First-principles data

Ca2PF (Pmmn, #59), (010) slab, 10.6 Å film
functional: HSE06 hybrid DFT
ionisation energy: 2.4 eV

CoPtF6 (R-3, #148), (10-10) slab, 7.2 Å film
functional: HISS
ionisation energy: 9.0 eV